DFT results

* Zn2SO4 (space group No. 13), +1.5% biaxial strain in the (001) plane: DFT-PBE orientationally averaged effective hole mass (harmonic average) 0.681 m_0
* Zn3Cd3S5Se (space group No. 156): PBEsol+D3 orientationally averaged effective hole mass (harmonic average) 0.336 m_0
* HfZrO4 (space group Pmmn): DFT-PBE (remark: doubtful) orientationally averaged effective hole mass (harmonic average) 1.278 m_0
* NbHfCaLiO6 (space group No. 216): DFT (LDA) (remark: doubtful) orientationally averaged effective hole mass (harmonic average) 1.422 m_0
* Ti2ZrBa3O9 (space group No. 25), +2.25% shear strain between [100] and [010]: DFT-r2SCAN (remark: doubtful: the cell may not be fully relaxed) orientationally averaged effective hole mass (harmonic average) 1.347 m_0, E(ε) − E(0) 2.388 meV atom⁻¹, σ_shear 2.503 GPa
* Ge2SSe (space group No. 31): GLLB-SC orientationally averaged effective hole mass (harmonic average) 0.330 m_0
* TiSi3O8 (space group Cmmm), -1.6% biaxial strain in the (100) plane: DFT-PBEsol orientationally averaged effective hole mass (harmonic average) 1.489 m_0, E(ε) − E(0) 10.01 meV atom⁻¹, mean in-plane stress σ∥ (positive = tensile) -11.70 GPa
* Ga2AlScO6 (space group No. 146): DFT-PBEsol orientationally averaged effective hole mass (harmonic average) 2.088 m_0
* Mo4SSe7 (space group No. 8), +2.4% biaxial strain in the (100) plane, other dimensions held: GFN1-xTB (tight binding) (remark: doubtful: it relaxed to a cell whose proportions differ from the given one's by over 8%) orientationally averaged effective hole mass (harmonic average) 1.277 m_0, E(ε) − E(0) 11.10 meV atom⁻¹, mean in-plane stress σ∥ (positive = tensile) 3.546 GPa
* MgFBr (space group P63/mmc), +2.4% uniaxial strain along [1-100], other dimensions held: DFT-PBEsol orientationally averaged effective hole mass (harmonic average) 1.604 m_0, E(ε) − E(0) 1.282 meV atom⁻¹, tension-positive uniaxial stress 0.936 GPa
* wurtzite AlN: MS2 orientationally averaged effective hole mass (harmonic average) 0.648 m_0
* H3AlO3 (space group P212121), -1% biaxial strain in the (001) plane: DFT (LDA) (remark: doubtful) orientationally averaged effective hole mass (harmonic average) 2.222 m_0
* Al4SbAs3 (space group No. 25): DFT-PBEsol (remark: doubtful) orientationally averaged effective hole mass (harmonic average) 0.359 m_0
* emplectite (BiCuS2), +2.4% biaxial strain in the (001) plane: RPBE orientationally averaged effective hole mass (harmonic average) 2.570 m_0, E(ε) − E(0) 4.812 meV atom⁻¹, mean in-plane stress σ∥ (positive = tensile) 1.282 GPa
* wurtzite CdS, -1.2% biaxial strain in the (11-20) plane: DFT (LDA) orientationally averaged effective hole mass (harmonic average) 0.307 m_0, E(ε) − E(0) 1.982 meV atom⁻¹, mean in-plane stress σ∥ (positive = tensile) -1.000 GPa [experiment: unstrained CdS (P63mc): hole mass = 0.8 m_e (300 K)]
* AlGa2InO6 (space group No. 146): DFT (LDA) orientationally averaged effective hole mass (harmonic average) 1.701 m_0
* MgSb2TiS6 (space group No. 146): vdW-DF-cx orientationally averaged effective hole mass (harmonic average) 0.630 m_0
* SnZrCa2O6 (space group No. 87): mBJ (remark: doubtful) orientationally averaged effective hole mass (harmonic average) 1.803 m_0
* AlIn3PAs3 (space group Pm), at 1.5 GPa: DFT-PBE (remark: doubtful) orientationally averaged effective hole mass (harmonic average) 0.074 m_0
* rocksalt TlBr (space group No. 225): DFT-PBE orientationally averaged effective hole mass (harmonic average) 0.483 m_0 [experiment: TlBr (cubic, Pm-3m): hole mass = 0.7 m_e (polaron)]
* SnSb2Te4, sheet, +0.75% biaxial strain in its plane: DFT-r2SCAN (remark: doubtful) orientationally averaged effective hole mass (harmonic average) 0.168 m_0
* CsScF4 (space group I-4m2): SCAN orientationally averaged effective hole mass (harmonic average) 5.234 m_0
* InSc2YN4 (space group No. 139): revPBE (remark: doubtful) orientationally averaged effective hole mass (harmonic average) 0.531 m_0
* TiPb2SiO6 (space group No. 225): DFT-PBEsol orientationally averaged effective hole mass (harmonic average) 0.431 m_0, modulus of rigidity (Hill average) 109.9 GPa, E_VRH 279.9 GPa, νH 0.273, longitudinal wave velocity of the polycrystalline aggregate 6.322 km/s